RhCo (101̄0) (P6₃/mmc), 6.8 Å slab by WC -> net spin moment 1.20 μB per atom
HfTiSi₂ (010) (P2₁/m), 3.7 Å slab by PBEsol (remark: doubtful: it includes the strain energy of another functional's geometry) -> surface energy γ 2.22 J m-2
WMoSi₄ (010) (Cmmm), 7.8 Å slab by PBEsol -> surface energy γ 2.65 J m-2
BN (P-6m2), neutral N vacancy (site 2 of 2), 36-atom cell, B-rich by rev-vdW-DF2 -> formation enthalpy 5.32 eV
L12 NiPt₃ by PBEsol -> bulk elastic modulus 271 GPa
InGaS₂ (100) (Pmn2₁), 7.5 Å slab by WC -> electron affinity 4.52 eV
ScGaO₃ (100) (Pnma), 5.4 Å slab by CHGNet 0.3.0 (machine-learned potential) -> surface energy γ 0.93 J m-2
HfSnGe₂O₈ (P1̄) by SevenNet-l3i5 (machine-learned potential) -> E_f -2.05 eV/atom
Zr3TaC4 (Pm-3m) by r2SCAN+D3(BJ)-ATM -> near-Fermi-level density of states (DOS, window half-width ≈ 0.4 eV) 0.193 states/eV per atom, modulus of rigidity (Hill average) 196.8 GPa, modulus of elasticity (Hill average) 471.9 GPa, polycrystalline Poisson's ratio ν (Hill average) 0.199, vL (polycrystal) 7.893 km/s, polycrystalline transverse sound velocity 4.837 km/s
Ge3SSeTe (P3m1), (11-20) surface, 7.9 Å film by WC -> theoretical energy band gap 0.76 eV
Bi₃Sb₃Se₃Te₂S₄, 2D form by PET-OMat-S (machine-learned potential) -> E_f -0.27 eV/atom
PtNi2 (I4/mmm), (110) surface, 9.3 Å film by PBEsol -> surface energy γ 2.41 J m-2
Ag₅NiSn₂ (Pmm2) by PBE (remark: doubtful: it includes the strain energy of another functional's geometry) -> E_f 0.08 eV/atom
perovskite-type rubidium niobate (Amm2), neutral niobium monovacancy (V_{Nb}), supercell of 30 atoms by PBE0@PBE (remark: doubtful) -> theoretical largest Eg near the Fermi energy 3.754 eV
rock salt zinc(II) oxide by r2SCAN -> vL (polycrystal) 6.486 km/s, polycrystalline transverse sound velocity 3.276 km/s, Debye temperature derived from elastic moduli 512.4 K; vs experiment: ZnO (P63mc): longitudinal speed of sound 6350 m/s, transverse speed of sound 2945 m/s, or 2.945 km/s (single crystal, thickness shear mode); ZnO (wurtzite, P63mc): Debye temperature 415.8 K (single crystal, 293 K, from elastic constants, ultrasonic pulse)
CsKRb₂I₂Br₂ (I4̄m2) by PBEsol+D3(BJ) -> electron effective mass 0.35 m_e
ZnCdTi₂O₆ (R3) by PBEsol -> polycrystalline transverse sound velocity 3.100 km/s, Debye temperature derived from elastic moduli 467.4 K
Hf₃ZrTi₂N₆ (100) (C2/m), 4.7 Å slab by PBEsol -> near-Fermi-level density of states (DOS, window half-width ≈ 0.2 eV) 0.577 states/eV per atom
NbMoN₂ (112̄0) (P6̄m2), 4.4 Å slab by PBEsol -> vacuum work function 4.09 eV
BNbO4 (I41/amd), (110) surface, 6.5 Å film by HSE06@PBE -> VBM depth below vacuum 9.04 eV
titanium monosilicide (TiSi) (Cmmm), (010) surface plane, 10.3 Å slab by revPBE -> near-Fermi-level density of states (DOS, window half-width ≈ 0.2 eV) 0.699 states/eV per atom
corundum-type indium sesquioxide (0001) (R3̄c), 12.3 Å slab by r2SCAN -> electron affinity 4.56 eV; vs experiment: In2O3 (Ia-3): electron affinity 4.5 eV
Ga₂AlPAs₂ (112̄0) (P3m1), 5.9 Å slab by PBEsol -> electron affinity 5.02 eV
Fe3Si (Fm-3m), neutral Fe-on-Si antisite, 32-atom cell by LDA -> near-Fermi-level density of states (DOS, window half-width ≈ 0.4 eV) 1.002 states/eV per atom, electron spin polarization in an energy window around EF 25.77 %, net spin magnetization integrated over the cell 35.1 μ_B, maximum local spin moment 2.248 μ_B
MoVS₂Se₂ (P6̄m2), neutral sulfur-on-molybdenum antisite (S_{Mo}), 24-atom cell, chemical potentials of the pure elements by r2SCAN (remark: doubtful: it includes the strain energy of another functional's geometry) -> formation enthalpy 6.16 eV
TaMo₃S₆Se₂ (Imm2), neutral sulfur monovacancy (V_{S}) (next to 3 Mo), 24-atom cell, chemical potentials of the pure elements by PBE+D3(BJ) -> formation enthalpy 3.54 eV
SnPb₃O₄ (I4mm) by r2SCAN+rVV10 -> enthalpy of mixing ΔH_mix from the P4/nmm end members PbO and SnO -14.24 meV/atom
Ag₂In (112̄0) (R3m), 6.1 Å slab by PBE -> surface energy γ 0.55 J m-2
Sn₂Ge₅Si (R3m), bismuth incorporated on the tin sublattice (Bi_{Sn}) (next to 4 Ge), 12.5% Bi substitution by rev-vdW-DF2 -> near-Fermi-level density of states (DOS, window half-width ≈ 0.4 eV) 0.134 states/eV per atom
In₂Ga₃AlAs₆ (P3m1), germanium incorporated on the aluminum sublattice (Ge_{Al}), substitution level 1/4 by r2SCAN -> lattice constant a 4.113 Å, length of lattice vector c 20.30 Å, mean dopant-site bond length (CN = 4) 2.536 Å, change in average atomic volume 0.568 %
Sn₅Ge (P1), aluminum incorporated on the tin sublattice (Al_{Sn}) (site 8 of 10), substitution level 1/20 by PBEsol -> lattice constant a 4.493 Å, lattice parameter b 7.801 Å, length of lattice vector c 11.95 Å, mean dopant-site bond length (CN = 4) 2.669 Å, change in average atomic volume -1.718 %
MnAu₂Al (110) (Fm3̄m), 4.5 Å slab by LDA (VWN) -> net spin moment 1.12 μB per atom